formula; case; method; remark; interaction energy (0.45 Å apart) [eV]; interaction energy (0.5 Å apart) [eV]; interaction energy (0.6 Å apart) [eV]; interaction energy (0.7 Å apart) [eV]; interaction energy (0.8 Å apart) [eV]; interaction energy (0.9 Å apart) [eV]
isolated system of one neutral tantalum atom and one neutral thallium atom; lowest electronic state found, relative to the separated-atom limit; scalar-relativistic PBE0; not checked against measurements; 7785.6; 5443.3; 2785.5; 1542.4; 893.5; 536.1